DFT results

compound  case  method  remark  result
densified amorphous SiO2  one Xe atom, at one cell's lowest site, centred 2.69 Å from the nearest atom of the undisturbed glass, closest contact Xe to O 3.01 Å, at rest  r2SCAN+rVV10  the glass is a bond-switching model  harmonic wavenumber of the guest with the glass held still (highest mode) 100 cm-1; harmonic wavenumber of the guest with the glass held still (2nd highest mode) 100 cm-1; harmonic wavenumber of the guest with the glass held still (3rd highest mode) 80 cm-1
amorphous In-Ga-Zn-O (In:Ga:Zn = 2:1:3)  O atom (neighbours Zn at 1.92 Å (which has 4 O), Zn at 1.93 Å (4 O), Zn at 1.94 Å (3 O), Zn at 2.11 Å (5 O); 5.51 Å from the defect) at an O vacancy (charge +1; the missing O was bonded to 3 In and 1 Zn; nearest metals In at 2.3 Å, In at 2.4 Å, Zn at 2.5 Å, In at 2.8 Å and Ga at 3.0 Å)  LAK on r2SCAN geometries  a learned potential made the glass; this form is never the stable one in HSE06  net s spin on the atom (in its PAW sphere) 0.004 electrons; net p spin on the atom (in its PAW sphere) 0.054 electrons
underdense amorphous InGaZnO4 of density 4.75 g/cm³  In atom (with a share of the trapped electrons; neighbours O at 2.14, 2.14 and 2.18 Å; nearest metal In at 2.96 Å; 1.87 Å from the defect) at an O vacancy (charge 0; the missing O was bonded to 3 In; nearest metals In at 1.9 Å, In at 2.0 Å, In at 3.0 Å, Zn at 3.3 Å and In at 3.6 Å)  LAK on r2SCAN geometries  such values missed their lab check, which had only other elements; a learned potential made the glass  quadrupole coupling C_Q of ¹¹⁵In 123 MHz; field-gradient asymmetry η 0.79
BH3 on the bare RuAl(110) surface  coverage 1.00 per nm², intact  r2SCAN+rVV10  partly dissociated, with a bond stretched by over 18%  deformation energy of the surface 0.10 eV; deformation energy of the adsorbate 2.13 eV; interaction energy of the deformed adsorbate and surface -5.14 eV; nonlocal dispersion term of the adsorption energy -0.18 eV; zero-point energy change on adsorption 0.00 eV; highest harmonic wavenumber of the adsorbate 2527 cm-1
gaseous W(O)H4  -  PBE0-D3(BJ)  -  W-O distance (centre to ligand) 1.665 Å; shortest W-H distance (centre to ligand) 1.679 Å; longest W-H distance (centre to ligand) 1.764 Å; intrinsic atomic orbital charge on the central W 1.16 e; Bader charge on the central W 2.09 e
Sc-doped wurtzite GaN with Sc on 8.33% of cation sites  stress-free, one quasi-random Ga44Sc4N48 cell, uniform polarization reversal through the layered hexagonal structure  r2SCAN meta-GGA  the same calculation in r2SCAN+rVV10 missed its lab check; real films switch at far lower fields  intrinsic coercive field from the path's steepest slope (forward) 35.5 MV/cm; intrinsic coercive field from the path's steepest slope (backward) 35.6 MV/cm
wurtzite-type AlN containing 4.17 at.% substitutional phosphorus on an anion basis  stress-free, Al48P2N46 cell  DFT (PBEsol)  -  static permittivity perpendicular to c (at fixed strain) 8.65; static permittivity along c (at fixed strain) 10.63
amorphous In-Ga-Zn oxide (In:Ga:Zn = 1:3:2)  O atom (bonded to 3 Ga; 2.59 Å from the defect) at an O vacancy holding two H (charge +2; as one H on metal and a hydroxyl; the missing O was bonded to 2 Ga and 1 Zn; nearest metals Ga at 1.9 Å, Ga at 2.0 Å, Zn at 2.9 Å, Ga at 3.3 Å and Ga at 3.3 Å)  r2SCAN meta-GGA  not checked against measurements; a learned potential made the glass; without the cell's charged background, about 0.2 eV higher per unit of positive charge; with the core hole its sign may differ  initial-state O 1s binding-energy shift (relative to its element's mean in the defect-free film) 0.52 eV; initial-state O 1s binding-energy shift (relative to the same atom without the defect) 0.54 eV
hydrogen-covered silicon (001) 2×1 surface  reaction SiHCl3(g) + H* → SiHCl2* + HCl(g) (exchange with a surface group; the two bonds swap partners) at a surface Ge atom next to Ge, 2.36 nm² cell  transition-state theory on rev-vdW-DF2//r2SCAN+rVV10  not checked against measurements  log10 of the rate constant of crossing the barrier in s⁻¹ (from the adsorbed state, 800 °C) 5.3
reaction (Cp)* → CHCHCHCHCH* on Al-terminated θ-CuAl2(001)  -  harmonic transition-state theory on r2SCAN+rVV10//rev-vdW-DF2  the same calculation in rev-vdW-DF2 missed its lab check on barriers  log10 of the forward rate constant in s⁻¹ (200 °C) -2.7; log10 of the forward rate constant in s⁻¹ (300 °C) -0.1; log10 of the forward rate constant in s⁻¹ (400 °C) 1.7; log10 of the backward rate constant in s⁻¹ (300 °C) -0.6
gaseous Ir(thd)  name: (2,2,6,6-tetramethyl-3,5-heptanedionato)iridium  B2GP-PLYP-D3(BJ)//ωB97X-D3(BJ)  not checked against measurements; a ground state's spin is unsure; spin-contaminated  adiabatic electron affinity 0.59 eV
CH3C(CH2)OH on Co(0001)  -  r2SCAN+rVV10//rev-vdW-DF2  the same calculation in rev-vdW-DF2 missed its lab check on binding energies  harmonic free energy of adsorption at 10 Pa (200 °C) 0.01 eV; harmonic free energy of adsorption at 10 Pa (300 °C) 0.29 eV; harmonic free energy of adsorption at 10 Pa (400 °C) 0.56 eV
Bi adatom on free-standing graphene with a F-passivated six-atom pore (one ring missing), one F on each of the 6 rim atoms  -  rev-vdW-DF2 on r2SCAN+rVV10 geometries  the same calculation in r2SCAN+rVV10 missed its lab check; a lower state that displaces an atom of the sheet isn't counted; a site away from the opening is lower  binding energy (at its deepest site, against the free atom, positive if bound) 0.12 eV; energy relative to an adatom on the pristine sheet (at its deepest site) 0.06 eV
rearranged F-containing amorphous HfO2 after replacement of 2.5 O/nm² with 2 F each  reaction O(surface) + F2(g) → 2 F(surface) + 1/2 O2(g), 1.20 nm² cell  rev-vdW-DF2//r2SCAN+rVV10  not checked against measurements; a rebuilt layer, which a real surface needn't reach; one patch of a glass that a learned potential made; the slab may be too thin  mean reaction energy (from zero up to this coverage) -4.47 eV
clean TiC(100)  reaction MoO2Cl2 → MoO2Cl* + Cl*, 1.21 nm² cell  optB88-vdW//r2SCAN+rVV10  not checked against measurements  reaction energy (from the separated reactants to the adsorbed products) -2.48 eV
amorphous SiOCN (hydrogen content 11 at.%, cell composition Si40O40N18C10H14)  reaction Si-C + NH3 → Si-NH2 + H-C of one molecule with one Si-C bond, at one 1.88 Å bond picked as typical, with the attacked Si bonded to 2 O, 1 N and 1 C, and the leaving C to 2 H and 2 Si at angles of 106°, 106° and 129° to the bond, before the molecule comes  r2SCAN+rVV10  the glass is a bond-switching model  Bader charge of the attacked Si 3.11 e; Bader charge of the leaving C -1.49 e